Computed values

[r2SCAN] Ti2NbRu6Al3 in P-3m1, neutral Al-on-Ti antisite, 36-atom cell, from the pure elements: defect formation enthalpy ΔH_f = 0.55 eV
[SCAN+rVV10] Cd5S2Se2Te in P1, neutral Cu interstitial, 30-atom cell, from the pure elements (remark: doubtful: it includes the strain energy of another functional's geometry): defect formation enthalpy ΔH_f = 1.82 eV
[r2SCAN+D3(BJ)-ATM] scandium platinum silicide (Sc3Pt7Si4) in P-1, #2, neutral Sc(Pt) (next to 2 Si), 28-atom cell, chemical potentials of the pure elements (remark: doubtful: it includes the strain energy of another functional's geometry): defect formation enthalpy ΔH_f = 0.66 eV
[r2SCAN] CoS2Te in R-3m, #166, neutral V(Co), 28-atom cell, chemical potentials of the pure elements: defect formation enthalpy ΔH_f = 1.88 eV
[PET-OMAD-S (machine-learned potential)] Cu9ZnGa2 intermetallic in P4/mmm, #123, neutral V(Cu) (site 1 of 4), 48-atom cell, chemical potentials of the pure elements: defect formation enthalpy ΔH_f = 0.93 eV
[PBEsol] C8NbSi4Zr3 in Pm, #6, neutral Zr(Si) (site 4 of 4), 32-atom cell, chemical potentials of the pure elements: defect formation enthalpy ΔH_f = 0.23 eV
[rSCAN] hafnium tantalum carbide (HfTaC2) in R-3m, #166, neutral V(Ta), 28-atom cell, chemical potentials of the pure elements (remark: doubtful: it includes the strain energy of another functional's geometry): defect formation enthalpy ΔH_f = 6.23 eV
[HSE06] CGe7Si8 in Cm, #8, neutral O(i), 32-atom cell, chemical potentials of the pure elements (remark: doubtful: it includes the strain energy of another functional's geometry): defect formation enthalpy ΔH_f = 0.24 eV